Calculated properties

hybrid DFT (HSE06) gives a (1 0 0)-oriented surface of Fe-Co compound FeCo3 in #139 (thickness t = 5.2 Å) a calculated band gap of 0.00 eV.
DFT (r2SCAN) gives a (0 1 0)-oriented surface of ordered In0.25Al0.75Sb in #8 (thickness t = 6.6 Å) a surface energy of 0.61 J/m2.
hybrid DFT (HSE06) predicts that a (0 0 1)-oriented surface of niobium oxide Nb4O5 in #137 (thickness t = 7.2 Å) has a calculated band gap of 0.00 eV.
HISS gives a (0 0 1)-oriented surface of zirconium nickel germanide ZrNiGe in #62 (thickness t = 3.6 Å) (remark: doubtful: it includes the strain energy of another functional's geometry) a surface energy of 2.36 J/m2.
PET-OMat-S (machine-learned potential) gives a (0 0 1)-oriented surface of manganese aluminum germanide MnAl2Ge in #63 (thickness t = 7.9 Å) a surface energy of 1.41 J/m2.
DFT (r2SCAN) predicts that the Fe-Al compound Fe4Al3 in #139 has a lattice constant a of 3.028 Å, a lattice constant c of 19.42 Å, a density of 5.675 g/cm³, a mean distance to the nearest neighbour of 2.504 Å and a shortest distance between two atoms of 2.474 Å.
DFT (PBEsol) predicts that a neutral Al vacancy in ScAlGe in P4/nmm (24-atom cell, from the pure elements) has a defect formation energy of 0.62 eV.
DFT (r2SCAN) predicts that a (1 0 0)-oriented surface of LaCo2AsN in #63 (thickness t = 5.6 Å) has a net moment of 0.47 μB/atom.
r²SCAN+D3(BJ) predicts that TaPt2Se2S3Te in Cm has a volume of 21.3 Å³/atom.
DFT-LDA predicts that a (0 1 0)-oriented surface of calcium bismuth oxide CaBi2O4 in #43 (thickness t = 8.9 Å) has a calculated band gap of 2.10 eV.
HSEsol predicts that YH2Cl in #191 has a calculated widest gap near the Fermi level of 0.989 eV and a calculated gap between filled and empty levels of 0.989 eV.
hybrid DFT (HSE06) predicts that a (1 1 0)-oriented surface of ordered MgSe0.5Te0.5 in #123 (thickness t = 17.1 Å) has a mean distance to the nearest neighbour of 2.764 Å, a distance between the film's outermost nuclei of 15.04 Å and a shortest distance between two atoms of 2.585 Å.